HfNb3 (space group Cmcm) was studied in r2SCAN, where its worst-axis ρ_0λ equals 8.55 ×10⁻¹⁶ Ω m².
Within r2SCAN, CoPdPt (space group No. 12) is found to have an average Bader volume of Co of 10.4 Å³, an average Bader volume of Pd of 14.5 Å³ and an average Bader volume of Pt of 16.9 Å³.
Within r2SCAN, WRh₅Ga₄ (space group No. 123) is found to have a ħω_p of 4.65 eV, an rms electron group velocity at E_F of 5.46 ×10⁵ m/s, a λ × ρ_0 of 14.7 ×10⁻¹⁶ Ω m², an ω_p,min of 4.31 eV, an ω_p,max of 4.81 eV and a ρ × λ (best axis) of 14.0 ×10⁻¹⁶ Ω m².
Within HSE06, Ta(O₂)F₅ (space group No. 44) is found to have a theoretical band gap of 4.86 eV.
CaMg₂Au₂ (space group No. 139) was studied in r2SCAN, where its mean Bader charge on calcium atoms equals 1.46 e, its mean Bader charge on magnesium atoms equals 1.48 e and its mean Bader charge on gold atoms equals -2.21 e.
V₃Se₄S₂ (space group No. 187) was studied in r2SCAN+rVV10, where its volume per atom equals 20.1 Å3/atom.
Within r2SCAN+rVV10, ZnTe5 (space group Cmmm) is found to have a mean Bader charge on zinc atoms of 0.58 e and a mean Bader charge on tellurium atoms of -0.12 e.
CaCu₄Au (space group No. 216) was studied in r2SCAN, where its bare Drude plasma energy equals 5.30 eV, its lowest plasmon frequency equals 9.17 eV, its negative of the ratio of the real to the imaginary part of the permittivity at 633 nm equals 0.46, its solar absorptivity of the opaque material equals 33 %, its VLT (10 nm film) equals 32 % and its average interband contribution to Im(ε) in the 800–2500 nm range equals 37.